[r2SCAN ΔSCF] monoclinic ZrO2, Mg-on-Zr substitution, charge -2, atom: O with 2 Zr at 2.00 to 2.09 Å and 1 Mg at 2.08 Å, 2.1 Å from the defect (remark: such values missed their lab check): ΔEB(O 1s) relative to the same site in the perfect lattice = -0.81 eV, O 1s core-level shift with respect to the site-averaged pristine bulk value = -1.04 eV, initial-state term of ΔEB(O 1s) (defective minus perfect crystal, same site) = -0.86 eV, final-state term of the O 1s CLS (referenced to the equivalent site in the defect-free bulk) = 0.05 eV
[HSE06 ΔSCF on r2SCAN geometries] amorphous InGaZnO4 of low density (4.75 g/cm³), O atom (neighbours Zn at 2.04 Å (which has 4 O), In at 2.11 Å (5 O), In at 2.15 Å (6 O), In at 2.20 Å (5 O)), defect-free, quenched sample 5 (remark: not checked against measurements; a learned potential made the glass): oxygen 1s core-level binding energy minus its mean value in the film without defects = -0.27 eV
[HSE06 ΔSCF] HfO2/SiO2 on Si(001) (model 2), O atom (bonded to 1 Si at 1.60 Å and 1 Hf at 1.97 Å with an angle of 146°; 0.8 Å into the amorphous SiO2 from the SiO2/HfO2 interface nearest the channel's lower face) in a stack (remark: atoms' shifts narrowly missed their lab check; one small model of the interface): O 1s binding energy shift with respect to the average peak position within the amorphous SiO2 on the upper surface of the channel = -1.70 eV
[r2SCAN ΔSCF on r2SCAN+rVV10 geometries] α-cristobalite SiO2(101) with 4.9 single silanols per nm², O atom (in Cl3H2HfO3Si; bonded to H and Hf; accepting an H bond from O; one of 2 alike) of the adsorbed product of the step Hf-O-H* + SiCl4 → Hf-O-SiCl3* + HCl (earlier: HfCl4 binds at O-H and loses Cl as HCl, then H2O replaces the grafted group's Cl with OH, releasing HCl (three times)), coverage 0.61 per nm² (remark: not checked against measurements; the product may have lower forms): O 1s core-level shift with respect to O bound to 2 H atoms in gaseous H2O = -2.00 eV, O 1s initial-state shift vs. O bound to 2 H in H2O(g) = 0.51 eV, final-state relaxation contribution to the O 1s chemical shift from oxygen bonded to 2 hydrogen atoms in the free H2O molecule = -2.51 eV
[HSE06 ΔSCF on r2SCAN geometries] amorphous Ga2O3 (a-Ga2O3), O atom (neighbours Ga at 1.83 Å (which has 4 O), Ga at 1.84 Å (4 O), Ga at 1.86 Å (4 O); 2.45 Å from the defect) at an O vacancy holding one H (charge +1; as H on metal; the missing O was bonded to 3 Ga; nearest metals Ga at 1.8 Å, Ga at 1.8 Å, Ga at 2.6 Å, Ga at 3.1 Å and Ga at 3.4 Å) (remark: not checked against measurements; a learned potential made the glass; without the cell's charged background, about 0.2 eV higher per unit of positive charge): oxygen 1s core-level binding energy minus its mean value in the film without defects = 0.67 eV
[HSE06 ΔSCF on r2SCAN geometries] amorphous indium gallium zinc oxide with an atomic ratio of In:Ga:Zn = 3:1:2, O atom (neighbours Zn at 1.94 Å (which has 3 O), Zn at 1.97 Å (4 O), Zn at 1.99 Å (4 O), Zn at 2.00 Å (4 O); 3.18 Å from the defect) at an O vacancy (charge 0; the missing O was bonded to 1 In, 1 Ga and 2 Zn; nearest metals Ga at 1.8 Å, Zn at 1.9 Å, Zn at 2.4 Å, In at 2.5 Å and In at 3.4 Å) (remark: not checked against measurements; a learned potential made the glass): oxygen 1s core-level binding energy minus its mean value in the film without defects = 0.20 eV
[r2SCAN ΔSCF on r2SCAN+rVV10 geometries] hydroxylated m-HfO2(-111) slab with 2.3 singly coordinated and 2.3 bridge-bonded OH groups per nm² of surface, O atom (in C4H10O3P; bonded to P, and to Hf of the surface; one of 2 alike) of reacted BuPO3H2 (split into C4H10O3P (on Hf) and H (on O)), adsorption density 0.76 nm⁻² (remark: not checked against measurements; other products may be lower): core-level O 1s binding-energy shift (relative to O bonded to P in gaseous BuPO3H2) = -0.38 eV, initial-state part of the O 1s shift (relative to O bonded to P in gaseous BuPO3H2) = 1.12 eV, final-state (screening) part of the O 1s shift (relative to O bonded to P in gaseous BuPO3H2) = -1.50 eV
[r2SCAN ΔSCF] corundum (Al2O3), F-on-O substitution, charge +1, atom: O with 4 Al at 1.87 to 1.96 Å, 2.6 Å from the defect (remark: such values missed their lab check): O 1s core-level shift relative to the perfect crystal = 0.63 eV, initial-state contribution to the O 1s core-level shift relative to the perfect crystal = 0.68 eV, final-state term of the O 1s CLS (referenced to the defect-free bulk) = -0.05 eV
[LAK ΔSCF on r2SCAN geometries] amorphous indium gallium zinc oxide with an atomic ratio of In:Ga:Zn = 2:2:1, O atom (neighbours Ga at 1.78 Å (which has 4 O), In at 2.06 Å (5 O); 2.62 Å from the defect) at interstitial H (charge -1; as H on metal; nearest metals In at 1.8 Å, In at 1.9 Å, Ga at 2.7 Å, Ga at 3.2 Å and In at 3.4 Å) (remark: not checked against measurements; a learned potential made the glass; usually not the lowest form at this charge; without the cell's charged background, about 0.2 eV higher per unit of positive charge): oxygen 1s core-level binding energy minus its mean value in the film without defects = -0.80 eV
[r2SCAN ΔSCF] amorphous SiO2 between W(110) electrodes with 1.8 more O per nm², O atom (bonded to 2 Si at 1.62 to 1.64 Å with an angle of 130°; 4.7 Å into the amorphous SiO2 from the electrode's outer plane) in a stack (remark: atoms' shifts narrowly missed their lab check; one small model of the interface; the stack has a lower, rebuilt form; the shift's zero is unsure by a few tenths of an eV): O 1s BE shift (reference: mean peak position in amorphous SiO2, 3–5.5 Å from the metal) = 0.08 eV